Computed values

formula, space group, case, theory, remark, result
a-GaZnO (Ga:Zn = 2:1), -, "Zn atom (bonded to 5 O; to 4 O without the defect; 3.84 Å from the defect) at an O vacancy holding one H (charge +1; as H on metal; the missing O was bonded to 3 Ga; nearest metals Ga at 1.8 Å, Ga at 1.9 Å, Ga at 2.8 Å, Ga at 3.5 Å and Ga at 3.7 Å)", r2SCAN, such values missed their lab check; a learned potential made the glass; includes a lasting rearrangement of the glass, ⁶⁷Zn NQCC (C_Q) -20.0 MHz; η (EFG) 0.47
amorphous In-Ga oxide (In:Ga = 1:1), -, "In atom (bonded to 6 O; 3.90 Å from the defect) at interstitial H (charge -1; as H on metal; nearest metals In at 1.7 Å, Ga at 2.7 Å, In at 2.8 Å, Ga at 2.8 Å and Ga at 3.4 Å)", r2SCAN, "such values missed their lab check, which had only other elements; a learned potential made the glass; usually not the lowest form at this charge", C_Q (e²qQ/h) of ¹¹⁵In 134 MHz; η (EFG) 0.49
elementary step Al(C2H5)Cl2* + * → AlCl2* + C2H5* on Al-terminated NiAl(100), -, -, r2SCAN+rVV10//rev-vdW-DF2, this method puts whole depositions too far uphill, ΔE of reaction with adsorbates at infinite separation 0.11 eV
interstitial B in the W(100) subsurface, -, "1.2 boron atoms per nm², in the most stable of the sites lying 2.15 to 4.3 Å under the surface", rev-vdW-DF2, -, z(B) − z(top atoms of clean surface) -4.52 angstrom; shortest d(B–W) 1.99 angstrom; atoms-in-molecules (AIM) charge of boron -1.08 e
amorphous SnO2, -, one Ar atom, r2SCAN on r2SCAN+rVV10 geometries, not checked against measurements; a learned potential made the glass, "solution energy at the most stable site (relative to the free gas, negative if bound, median of 5 cells) 2.18 eV"
the reaction CH4* → CH3* + H* on Si-terminated PtSi(011) (axes b < a < c) precovered with 3.8 CH3 per nm², -, 1.58 nm² cell, harmonic transition-state theory on optB88-vdW//rev-vdW-DF2, the same calculation in rev-vdW-DF2 missed its lab check on clean surfaces' barriers, "log10 of the rate constant of the forward reaction in s⁻¹ at 200 °C -4.8; log10 of the rate constant of the forward reaction in s⁻¹ at 300 °C -2.2; log10 of the rate constant of the forward reaction in s⁻¹ at 400 °C -0.4; log10 of the reverse rate coefficient in s⁻¹ per surface site at 300 °C, for unit coverages of the reacting species -7.8; log10 of the reactive sticking probability at 300 °C, assuming no blocking by the layer -12.9"
gaseous Ni(CO)3(PMe3), -, name: tricarbonyl(trimethylphosphine)nickel, ωB97M-V//ωB97X-D3(BJ), not checked against measurements; the ion is at best metastable, E(neutral) − E(anion) at the optimised anion geometry (weakly bound fragments) 1.22 eV
a-InZnO (In:Zn = 5:1), -, "O atom (bonded to 3 In; 2.81 Å from the defect) at interstitial H (charge -1; as H on metal; nearest metals Zn at 1.7 Å, In at 2.0 Å, Zn at 2.5 Å, Zn at 3.2 Å and In at 3.3 Å)", HSE06 on r2SCAN geometries, such values missed their lab check; a learned potential made the glass; usually not the lowest form at this charge, ¹⁷O quadrupolar coupling constant C_Q 4.89 MHz
Si(001)-(2×1)-H surface with the in-plane lattice strained −1.5% from its unstrained value, -, "neutral Te atom on Si's site, surface cell area 2.29 nm²", r2SCAN+rVV10, this method missed its lab check; includes a rearrangement of the surface, "ΔE_seg (L9 → L3, sub-dimer-row site), <0 favourable -0.33 eV"
orthorhombic TiSi2, "Cmcm, no. 63", "vacancy-mediated migration of Ta, on the Ti site, paired with a V_Ti, axes a < c < b", optB86b-vdW on r2SCAN geometries, the same calculation in r2SCAN missed its lab check; an upper bound, Q at fixed vacancy concentration 5.16 eV
Hf on Si's site near the interface of monoclinic HfO2(001) on amorphous SiO2, -, "z = 1.6 Å into a-SiO2 (z = 0 at interface 2), bonding neighbors: 4 O", HSE06, one site in one model; this method missed its lab check, "isotropic part of the 177Hf hyperfine tensor at the atom with the largest spin, charge state -1 476.4 MHz"
Si–O bond cleavage in Si(OSiH3)3-OSiH3 (SiO2 cluster model) by HF with HCl in aqueous solution, -, associative route in 1 M pre-associated etchant with 3 extra explicit solvent waters, LC-ωPBE-D3(BJ)/SMD//B3LYP-D4, "this method missed its lab check; in ωB97M-V/SMD it lies below a neighboring minimum, so is no barrier from that side", "ΔG of TS2 vs. separated reactants (H transfer, 25 °C) 63.3 kJ/mol"